Calculated properties

| Formula | Space group | System | Theory | Result |
|---|---|---|---|---|
| RbO2Cl | Cmcm | -1% biaxial strain in the (001) plane | r2SCAN | maximum distance from O to its first-shell neighbors 1.573 Å; relative change in the (001) interplanar spacing 0.769 % |
| Ta2O5 | Cmmm | P = 1.5 GPa | PBEsol | maximum distance from O to its first-shell neighbors 2.191 Å; relative volume change -0.641 % |
| SnSe2O6 | P21/c | +1.2% biaxial strain in the (100) plane | HSE06 | maximum distance from O to its first-shell neighbors 1.702 Å; relative change in the (100) interplanar spacing -0.807 % |
| CaAlGa3O7 | P1 | +1% uniaxial strain along [010] | HSE06 | maximum distance from O to its first-shell neighbors 1.888 Å; ⟨ε⊥⟩ -0.375 % |